diffusion of F toward the bulk at the stepped Rh(211) surface, 1.4 F atoms/nm², from its most stable site on the surface to that up to 2.15 Å deep by rev-vdW-DF2 + harmonic transition-state theory (remark: not checked against measurements; the saddle leads to a state with a displaced host atom) → log₁₀ rate constant (s⁻¹) at 200 °C -32.6, log₁₀ rate constant (s⁻¹) at 300 °C -24.8, log₁₀ rate constant (s⁻¹) at 400 °C -19.2
inward C transport at the spin-polarized, ferromagnetic Co(0001) surface, 2.1 C atoms/nm², from its most stable site up to 2.15 Å deep to that 2.15 to 4.3 Å deep by BEEF-vdW + harmonic transition-state theory on rescaled rev-vdW-DF2 geometries and vibrations (remark: the same calculation in rev-vdW-DF2 missed its lab check; a lower route may have been missed) → log₁₀ rate constant (s⁻¹) at 200 °C -5.4, log₁₀ rate constant (s⁻¹) at 300 °C -2.2, log₁₀ rate constant (s⁻¹) at 400 °C 0.1
outward hopping of H at the Al termination of Al₃Ti(110), the most weakly bound atom of an adsorbed layer of 10.0 H atoms/nm² (7 per cell), with the others left on the surface, from its most stable site up to 2.15 Å deep to that on the surface, no tunneling by r²SCAN+rVV10 + harmonic transition-state theory on rescaled rev-vdW-DF2 geometries and vibrations (remark: not checked against measurements) → log₁₀ rate constant (s⁻¹) at 200 °C 11.6, log₁₀ rate constant (s⁻¹) at 300 °C 11.8, log₁₀ rate constant (s⁻¹) at 400 °C 12.0
H migration at Ru(101̄1) (toward the bulk), the most weakly bound atom of an adsorbed layer of 15.1 H atoms/nm² (10 per cell), with the others left on the surface, from its most stable site on the surface to that up to 2.15 Å deep, no tunneling by r²SCAN+rVV10 + harmonic transition-state theory on rescaled rev-vdW-DF2 geometries and vibrations (remark: not checked against measurements; the saddle leads to a state with another adatom moved) → log₁₀ rate constant (s⁻¹) at 200 °C -2.1, log₁₀ rate constant (s⁻¹) at 300 °C 0.6, log₁₀ rate constant (s⁻¹) at 400 °C 2.4
N diffusing outward at the Ni(111) surface in the ferromagnetic state, 2.1 N atoms/nm², from its most stable site 2.15 to 4.3 Å deep to that up to 2.15 Å deep by RPBE + harmonic transition-state theory on rescaled rev-vdW-DF2 geometries and vibrations (remark: the same calculation in rev-vdW-DF2 missed its lab check) → log₁₀ rate constant (s⁻¹) at 200 °C -3.0, log₁₀ rate constant (s⁻¹) at 300 °C -0.2, log₁₀ rate constant (s⁻¹) at 400 °C 1.8
inward diffusion of H at the Al/Ru-terminated RuAl(110) surface, 1.3 H atoms/nm², from its most stable site up to 2.15 Å deep to that 2.15 to 4.3 Å deep, no tunneling by r²SCAN+rVV10 + harmonic transition-state theory on rescaled rev-vdW-DF2 geometries and vibrations (remark: not checked against measurements; the slab may have a lower magnetic state) → log₁₀ rate constant (s⁻¹) at 200 °C 10.7, log₁₀ rate constant (s⁻¹) at 300 °C 11.1, log₁₀ rate constant (s⁻¹) at 400 °C 11.5
InGaZnO₄ glass, reaction Zn-O + NH3 → Zn-NH2 + H-O of one molecule with one Zn-O bond, at one 1.97 Å bond picked as typical, with the attacked Zn bonded to 5 O, and the leaving O to 1 Zn and 3 In at angles of 92°, 115° and 139° to the bond by transition-state theory on r²SCAN+rVV10 (remark: not checked against measurements; a learned potential made the glass; other bonds change too; the search is unsure in glasses with a metal; includes the molecule's move from another atom, where it may react more easily; the attacked bond doesn't fully break; no tunnelling or back reaction) → lg k at 400 °C (rate constant k in s⁻¹, reactant molecule already beside the bond) -0.6, lg k at 900 °C (rate constant k in s⁻¹, reactant molecule already beside the bond) 5.3
porous carbon-doped oxide (SiCOH) with a methyl-to-silicon ratio of 2:3 (Si₂₇C₁₈O₄₅H₅₄ supercell), reaction Si-O + H2S → Si-SH + H-O of one molecule with one Si-O bond, at one 1.63 Å bond picked for a low product, with the attacked Si bonded to 3 O and 1 C, and the leaving O to 2 Si at an angle of 151° to the bond by transition-state theory on r²SCAN+rVV10 (remark: not checked against measurements; the glass is a bond-switching model; may be several orders of magnitude too high; rough, as the saddle's unstable mode wasn't resolved; no tunnelling or back reaction) → lg k at 25 °C (rate constant k in s⁻¹, reactant molecule already beside the bond) -21.6, log10 of the reaction rate per bond in s⁻¹ at 25 °C, in equilibrium with the gas at 1 bar -22.3
outward hopping of B at the Si termination of ZrSi₂(021), axes c < a < b, 1.6 B atoms/nm², from its most stable site up to 2.58 Å deep to that on the surface by RPBE + harmonic transition-state theory on rescaled rev-vdW-DF2 geometries and vibrations (remark: not checked against measurements; metastable, as a structure with a displaced host atom lies lower; the saddle leads to a state with a displaced host atom) → log₁₀ rate constant (s⁻¹) at 200 °C 8.5, log₁₀ rate constant (s⁻¹) at 300 °C 9.3, log₁₀ rate constant (s⁻¹) at 400 °C 9.9
inward diffusion of F at the Ni/Si-terminated NiSi(111) surface, axes b < a < c, the most weakly bound atom of an adsorbed layer of 10.4 F atoms/nm² (8 per cell), with the others left on the surface, from its most stable site on the surface to that up to 2.15 Å deep by RPBE + harmonic transition-state theory on rescaled rev-vdW-DF2 geometries and vibrations (remark: not checked against measurements; metastable, as a structure with a displaced host atom lies lower; the saddle leads to a state with another adatom moved) → log₁₀ rate constant (s⁻¹) at 200 °C -23.2, log₁₀ rate constant (s⁻¹) at 300 °C -16.9, log₁₀ rate constant (s⁻¹) at 400 °C -12.5
N in-diffusion at Al-terminated NiAl(100), the most weakly bound atom of an adsorbed layer of 10.6 N atoms/nm² (7 per cell), with the others left on the surface, from its most stable site on the surface to that up to 2.15 Å deep by RPBE + harmonic transition-state theory on rescaled rev-vdW-DF2 geometries and vibrations (remark: not checked against measurements) → log₁₀ rate constant (s⁻¹) at 200 °C -48.7, log₁₀ rate constant (s⁻¹) at 300 °C -37.9, log₁₀ rate constant (s⁻¹) at 400 °C -30.3
Al₃O₃N glass, reaction Al-O + HBr → Al-Br + H-O of one molecule with one Al-O bond, at one 1.84 Å bond picked as typical, with the attacked Al bonded to 4 O and 1 N, and the leaving O to 3 Al at angles of 95° and 122° to the bond by transition-state theory on r²SCAN+rVV10 (remark: not checked against measurements; a learned potential made the glass; other bonds change too; the search is unsure in glasses with a metal; the attacked bond doesn't fully break; no tunnelling or back reaction) → lg k at 400 °C (rate constant k in s⁻¹, reactant molecule already beside the bond) 10.1, log10 of the reaction rate per bond in s⁻¹ at 400 °C, in equilibrium with the gas at 1 bar -27.8, lg k at 900 °C (rate constant k in s⁻¹, reactant molecule already beside the bond) 11.4, log10 of the reaction rate per bond in s⁻¹ at 900 °C, in equilibrium with the gas at 1 bar -13.8